Calculations on SrZnAl3 [I-4m2] with r2SCAN yield a calculated bandgap of 0.0 eV.

With r2SCAN, we obtain for MgRh4Zn2Ga [P4/mmm] a shortest Rh–Ga bond length of 2.58 Å, a shortest Rh–Zn bond length of 2.58 Å and a shortest Mg–Rh bond length of 2.64 Å.

Calculations on Ba2BiNbO6 [C2/m] with r2SCAN yield a C44 of 22.8 GPa, a C55 of 68.1 GPa, a C66 of 29.0 GPa, a C15 of 9.8 GPa, a C25 of -17.2 GPa and a C35 of -13.5 GPa.

With r2SCAN, we obtain for SmCrGe3 [P63/mmc] a density of states at the Fermi level of 0.23 per eV per atom.

Calculations on YNi2Ir3 [P6/mmm] with r2SCAN yield a bulk resistivity times mean free path along the axis where the product is largest of 11.1 ×10⁻¹⁶ Ω m².

Calculations on Sr2AgSn5 [I4mm] with r2SCAN yield an unscreened plasma energy of the conduction electrons of 4.19 eV, a smallest principal value of unscreened ħω_p of 2.41 eV, a lowest plasmon frequency of 11.95 eV, a −ε1/ε2 at 633 nm of 0.27, a solar absorptance at zero transmittance of 35 % and a daylight transmission at 10 nm thickness of 23 %.

With r2SCAN+rVV10, we obtain for K3Tm3ZrS8 [R-3m] a K 3p orbital occupancy per atom of 6.0, an occupied K 3p band center relative to the valence band maximum of -12.86 eV, a Tm 5d orbital occupancy per atom of 1.8, a Zr 4d orbital occupancy per atom of 2.5, a S 3p orbital occupancy per atom of 4.9 and an occupied S 3p band center relative to the valence band maximum of -1.71 eV.

Calculations on ZrIr4Ga3 [P4/mmm] with r2SCAN yield an E_form of -0.6 eV/atom.

Calculations on Mn2(TeO3)Br2 [P21/m] with r2SCAN+U+rVV10 yield a mdh* of 6.4 mₑ, an effective density of states at the valence band edge at 300 K of 4.1e+20 cm^-3 and a valence-band separation Ev1 − Ev2 within the VBM spin channel of 0.00 eV.

With r2SCAN+rVV10, we obtain for TeBr2 [P1] an energy spacing of the two uppermost valence bands of 0.59 eV.

With r2SCAN, we obtain for Nb7W [I4/mmm] (remark: metallic, and in good metals electrons carry most of the heat) an electronic thermal conductivity at 300 K from the Wiedemann–Franz law (PBEsol) of 47 W/(m K), a B/G of 6.48, a longitudinal wave speed cL of 4.82 km/s, a sound velocity vT (shear mode) of 1.72 km/s, a mean sound speed of 1.96 km/s, a Debye temperature of 224 K and an amorphous limit of the lattice thermal conductivity of 0.68 W/(m K).

With r2SCAN, we obtain for Rh2PtB2 [Cc] an E_form of -0.3 eV/atom.

Calculations on NiRh6Pt [P4/mmm] with r2SCAN yield a density of states at the Fermi level of 1.18 per eV per atom.

Calculations on Sr3Cu4 [Cmcm] with r2SCAN yield an unscreened plasma frequency of 2.94 eV, an rms band velocity at the Fermi level of 3.83 ×10⁵ m/s, an electrical resistivity times electron MFP of 23.8 ×10⁻¹⁶ Ω m², a minimum plasma frequency of 2.16 eV, a highest plasma frequency ωp in any direction of 3.31 eV and a product of resistivity and electron mean free path along the most favourable axis of 19.2 ×10⁻¹⁶ Ω m².

Calculations on BiZnF6 [R-3] with r2SCAN yield a shortest Zn–F bond length of 1.99 Å and a shortest Bi–F bond length of 2.15 Å.

Calculations on LaMo2O6 [P21] with r2SCAN+U yield an O 2p orbital occupancy per atom of 4.8 and an occupied O 2p band center relative to the valence band maximum of -3.79 eV.